Computed values

Within PBEsol, Li2CaZn (space group Fm-3m) is found to have a volume per atom of 20.4 Å³ per atom.